Simulation summary

| Crystal | Symmetry | Case | Method | Remark | Result |
|---|---|---|---|---|---|
| PtSrSi₃ | I4mm | - | isotropic Eliashberg theory in PBEsol | - | superconducting transition temperature from isotropic Eliashberg theory 0.8 K |
| OsSc₂ | I4/mmm | - | DFT-r2SCAN | - | crystallographic density Dx 7.67 g cm⁻³; decomposition energy ΔEd (compound minus competing phases) -20 meV per atom; cohesive energy (E_coh) 5.83 eV per atom; density of states at the Fermi level 0.31 per eV per atom |
| Be₂Pd₂Sr | I4/mmm | - | DFT-r2SCAN | - | V/N 17 Å3/atom |
| LaRuRhP2 | I-4m2 | - | DFT-r2SCAN | - | magnetic moment per atom 0.0 μ_B/atom |
| BiAuLi | F-43m | - | DFT-r2SCAN | - | crystallographic density Dx 9.85 g cm⁻³; decomposition energy ΔEd (compound minus competing phases) -31 meV per atom; cohesive energy (E_coh) 2.82 eV per atom; density of states at the Fermi level 0.37 per eV per atom |
| KAuI₄O₁₂ | C2 | - | DFT-r2SCAN | - | crystallographic density Dx 5.31 g cm⁻³; decomposition energy ΔEd (compound minus competing phases) -6 meV per atom; cohesive energy (E_coh) 2.87 eV per atom |
| TiNb2O7 | Cm | - | r²SCAN with independent particles and HSE06's gap, where absorption reaches 1 per μm | by direct transitions alone, 0.20 eV above the indirect gap | threshold energy hν for an absorption coefficient of 1 per micron 3.92 eV |
| SbTeCl | Pnma | - | r²SCAN, of the electrons alone, at long wavelengths | - | birefringence 0.799; index of refraction 3.003 |
| calcium thiocyanate | Immm | - | DFT-r2SCAN | - | crystallographic density Dx 1.95 g cm⁻³; cohesive energy (E_coh) 5.15 eV per atom |
| LiTi2O3(OH)3 | Cm | - | DFT-r2SCAN | - | E_form -2.4 eV per atom |
| NbScTe₂ | P6₃/mmc | non-spin-polarized | r²SCAN+rVV10 | - | V/N 23 Å3/atom |
| Cd₄P₂Se | P4₂/nmc | gap: HSE06, wavelength: 589, thickness: 500 | DFT-r2SCAN | - | computed EP at the smallest direct gap 3.10 eV |